an O vacancy with added 2 H near the interface of HfO2 on Si(001) (0.3 Å into the amorphous HfO2 from interface 1, the upper (001) face of Si against HfO2) was studied in DFT (r2SCAN) (remark: one site in one model; the defect moves or rebonds away from this site; a nearby site is lower; not checked against measurements), where its binding energy (positive if bound) relative to 2 free H atoms (charge 0 before and after) equals 5.23 eV, its binding energy (positive if bound) relative to 2 free H atoms (Fermi level at mid-gap of Si) equals 5.23 eV and its binding energy (positive if bound) relative to 2 free H atoms (Fermi level at the CBM of Si) equals 5.23 eV.
An In atom (bonded to 7 O; 3.68 Å from the defect) at an O vacancy (charge +2; the missing O was bonded to 3 In; nearest metals In at 2.2 Å, In at 2.6 Å, In at 2.7 Å, In at 3.4 Å and In at 3.7 Å) in amorphous In2O3 was studied in HSE06 on r²SCAN geometries (remark: such values missed their lab check, which had only other elements; a learned potential made the glass; includes a lasting rearrangement of the glass), where its quadrupole coupling C_Q of ¹¹⁵In equals 40 MHz.
Aniline adsorbed on bare WC(0001), ending in W (lateral cell area: 0.88 nm²) was studied in RPBE//r²SCAN+rVV10 (remark: not checked against measurements), where its molecular adsorption energy (negative if bound) equals -1.13 eV.
Within ωB97M-V//ωB97X-D3(BJ), Si$_{2}$H$_{5}$⁺ formation from gas-phase Si$_{2}$H$_{5}$Cl (e⁻ + Si$_{2}$H$_{5}$Cl → Si$_{2}$H$_{5}$⁺ + Cl + 2e⁻) (parent molecule: chlorodisilane) (remark: not checked against measurements) is found to have a thermochemical threshold energy at 0 K of 12.08 eV.
Within harmonic transition-state theory on r²SCAN+rVV10//rev-vdW-DF2, *HCOO → *CO$_{2}$ + *H on Ir(111) predosed with fluorine to 13.6 atoms nm⁻² (simulation cell of 1.03 nm² in the surface plane) (remark: the same calculation in rev-vdW-DF2 missed its lab check on clean surfaces' barriers; the barrier may be too high, as the path starts above the reactants' lowest state; the saddle is mainly another motion than the bond's breaking) is found to have a log10 of the forward rate constant in s⁻¹ (200 °C) of -9.9, a log10 of the forward rate constant in s⁻¹ (300 °C) of -5.6, a log10 of the forward rate constant in s⁻¹ (400 °C) of -2.6 and a log10 of the backward rate constant in s⁻¹ (300 °C, per site at unit coverages) of -5.1.
A Ga atom (neighbours O at 1.83, 1.84 and 1.86 Å; H at 1.63 Å; nearest metal Zn at 3.10 Å; 1.63 Å from the defect) at an O vacancy holding one H (charge -1; as H on metal; the missing O was bonded to 1 In, 1 Ga and 1 Zn; nearest metals Zn at 1.6 Å, Ga at 2.1 Å, In at 2.7 Å, In at 3.6 Å and In at 3.7 Å) in reduced-density amorphous InGaZnO$_{4}$ (ρ = 5.24 g cm⁻³) was studied in LAK ΔSCF on r²SCAN geometries (remark: not checked against measurements; a learned potential made the glass; metals trap two of the electrons, and in HSE06 such forms are almost never as stable as charge +1; includes a lasting rearrangement of the glass; without the cell's charged background, about 0.2 eV higher per unit of positive charge), where its core-level Ga 2p binding-energy shift (relative to its element's mean in the defect-free film) equals 0.52 eV.
calcium-doped tetragonal Hf$_{0.5}$Zr$_{0.5}$O$_{2}$ (space group P42/nmc) with Ca on 6.25% of its cation sites and compensating vacancies on 3.12% of its O sites (in-plane lattice fixed to the polar phase's (001) plane at 0% biaxial strain, most stable orientation of this phase, one Hf$_{15}$Zr$_{15}$Ca$_{2}$O$_{62}$ special quasirandom structure) was studied in DFT (PBEsol) (remark: not checked against measurements; the tetragonal cell is distorted, and is tetragonal only on average), where its mean optical permittivity equals 5.19.
perovskite SrTiO3 with 1 Bi for Sr and 1 Na for Sr in 4 formula units (lowest arrangement found, stress-free, space group Pm, pseudocubic axes a ≤ b ≤ c) was studied in DFT-LDA (remark: not checked against measurements; omits the quantum motion that keeps real SrTiO3 non-polar; includes local shifts around the defects), where its mean polar displacement of Ti along a equals 0.035 Å, its mean polar displacement of Ti along b equals 0.000 Å and its mean polar displacement of Ti along c equals 0.153 Å.
Within DD-RSH-CAM, an Ir atom occupying a Ge lattice site in zinc-blende Ge$_{0.5}$Si$_{0.5}$ is found to have a distance from the Ir atom to its nearest neighbour, Si (charge +1) of 2.32 Å, a displacement of the Ir atom from the lattice site (charge +1) of 0.06 Å, a distance from the Ir atom to its nearest neighbour, Si (charge 0) of 2.29 Å, a displacement of the Ir atom from the lattice site (charge 0) of 0.09 Å, a distance from the Ir atom to its nearest neighbour, Si (charge -1) of 2.26 Å and a displacement of the Ir atom from the lattice site (charge -1) of 0.25 Å.
a shorted capacitor of polar (Pca21) ZrO2 (001) between Co-ended CoSi2(001) electrodes (8 cation planes thick, fluorite-type CoSi2 strained to fit the film, abrupt single-domain model, polarization counted from cubic fluorite) was studied in r²SCAN+rVV10 (remark: not checked against measurements), where its out-of-plane electric field in the film (negative if it opposes the polarization) equals 6.4 MV/cm.
Within B2GP-PLYP-D3(BJ)//ωB97X-D3(BJ), the gas-phase dissociation SiHMe2Cl → SiHMe2 + Cl (remark: not checked against measurements) is found to have a bond dissociation energy at 0 K of 4.88 eV.
the aqueous half-reaction [VOCl(H2O)4]⁺ + e⁻ ⇌ [VCl(OH)2(H2O)3] was studied in PBE0-D3(BJ)/SMD//B3LYP-D4 with no outer waters and a literature proton hydration energy (remark: the same calculation in ωB97M-V/SMD missed its lab check; the method's mean absolute error on like measurements is 0.38 V), where its standard reduction potential vs SHE equals 0.27 V.
Within rev-vdW-DF2, Ti substituting for one Si atom at a depth of 3.1 Å in Si-terminated C54 TiSi$_{2}$(111) (axes chosen so that a < b < c) (remark: this method missed its lab check on pure metals; the clean surface is partly reconstructed) is found to have a substitution energy (Ti taken from solid Ti, Si returned to solid Si) of 0.32 eV and a segregation energy (from the like site 4.4 Å deep, negative if this site is favored) of -0.47 eV.
The band of the Ge-O stretch of OH bonded to Ge (one mode per cell) at the reacting site before the step O-H* + MoO2Cl2 → O-MoO2Cl* + HCl on Ge(100)-2×1 saturated with one OH and one H per dimer (OH groups aligned on one side of the row) (lateral cell size 1.3 nm²) was studied in rev-vdW-DF2, where its mean length of the stretching bonds equals 1.821 Å.
A Ge atom occupying a Ta lattice site in cubic TaC [Fm-3m] was studied in optB86b-vdW on r²SCAN geometries (remark: not checked against measurements), where its solution energy (against bulk Ge and bulk Ta) equals 4.56 eV.
F on O's site in amorphous In-Ga-Zn oxide (In:Ga:Zn = 2:1:2) (at an O site originally bonded to Ga at 1.78 Å, Ga at 1.91 Å, In at 2.15 Å, Fermi level at the conduction band minimum, against ½F2 and ½O2) was studied in hybrid DFT (HSE06) (remark: a learned potential made the glass; not checked against measurements; one site in one model), where its formation energy (charge +1) equals -1.15 eV and its formation energy (charge -1) equals 1.23 eV.
Within scalar-relativistic Hartree-Fock, a pair of neutral Sr and Tl atoms in vacuum (lowest electronic state found, relative to the separated-atom limit) (remark: not checked against measurements) is found to have an interaction energy (0.8 Å apart) of 709.2 eV, an interaction energy (0.9 Å apart) of 438.9 eV and an interaction energy (1 Å apart) of 278.8 eV.
Within DFT (r2SCAN), a Co atom occupying a Ga lattice site in β-Ga$_{2}$O$_{3}$ [C2/m] (lowest-energy configuration for each charge state) (remark: not checked against measurements) is found to have a relaxation volume (charge +1, Fermi level at the valence band top) of -4.8 Å³ and a relaxation volume (charge +1, Fermi level at the conduction band bottom) of 2.4 Å³.
solid Ga2(C11H24Te2)Cl6 (C11H24Te2 has SMILES CC(C)(C)[Te]CCC[Te]C(C)(C)C) (crystalline molecular solid, P-1 symmetry, primitive-cell Z = 2) was studied in rev-vdW-DF2 (remark: this method missed its lab check on differences between like compounds), where its change in zero-point energy on sublimation equals -3.6 kJ/mol.
Within DFT (r2SCAN), cubic Au [Fm-3m] (tensile axis ∥ [111], all other σ$_{ij}$ = 0) (remark: past the first instability in r2SCAN) is found to have a true tensile stress (at 7.5% tensile strain) of 5.09 GPa, a true tensile stress (at 10% tensile strain) of 6.23 GPa, a true tensile stress (at 12.5% tensile strain) of 6.99 GPa, a true tensile stress (at 15% tensile strain) of 7.46 GPa, a true tensile stress (at 16.7% tensile strain) of 7.60 GPa and a true tensile stress (at 17.5% tensile strain) of 7.58 GPa.
Ti at the Σ7(321)[-111] symmetric tilt GB in fcc Cu (solute in place of Cu, solute density per area 4.18 nm⁻²) was studied in LAK + Landauer transport (remark: the same calculation in r2SCAN missed its lab check on pure metals' clean boundaries; the solute changed the boundary's structure; may not be converged), where its specific resistance added to the clean boundary's equals 0.376 fΩ m², its specific resistance equals 0.538 fΩ m², its mean electron reflection probability equals 38.1 % and its Landauer conductance per area equals 0.7068 ×10¹⁵ S/m².
Within scalar-relativistic Hartree-Fock, a pair of neutral Co and I atoms in vacuum (lowest electronic state found, relative to the separated-atom limit) (remark: not checked against measurements) is found to have an interaction energy (0.3 Å apart) of 8848.0 eV, an interaction energy (0.35 Å apart) of 5970.6 eV, an interaction energy (0.4 Å apart) of 4185.5 eV, an interaction energy (0.45 Å apart) of 2999.5 eV, an interaction energy (0.5 Å apart) of 2141.7 eV and an interaction energy (0.6 Å apart) of 1151.9 eV.
a pair of neutral Ag and Lu atoms in vacuum (lowest electronic state found, classical scattering, repulsive part of the potential, vs. center-of-mass energy) was studied in scalar-relativistic r²SCAN (remark: not checked against measurements), where its momentum-transfer cross section (at 100 eV) equals 4.99 Å², its momentum-transfer cross section (at 300 eV) equals 3.27 Å², its momentum-transfer cross section (at 1000 eV) equals 1.93 Å² and its momentum-transfer cross section (at 3000 eV) equals 1.10 Å².
Within rev-vdW-DF2//r²SCAN+rVV10, the reaction Ru(tmm)(CO)3 → Ru(tmm)(CO)2* + CO (Ru(tmm)(CO)3 = tricarbonyl(trimethylenemethane)ruthenium) at a full inhibitor layer of methanesulfonic acid (bound by MeSO3H + NH2* → CH3SO3* + NH3; 3.4 per nm²) on amorphous Si$_{3}$N$_{4}$ surface with 4.3 NH$_{2}$ nm⁻² and 4.3 NH nm⁻² (lateral cell area: 1.16 nm²) (remark: not checked against measurements; from a constrained structure, not a true saddle; its edge-sharing tetrahedra may be unusually reactive; one patch of a glass that a learned potential made; the slab has a lower form) is found to have a transition-state energy (relative to the separated reactants) of 3.52 eV, an activation barrier (from the adsorbed state) of 4.06 eV and a shift of the transition-state energy by the inhibitor (inhibited less uninhibited surface, each at its best site) of 2.53 eV.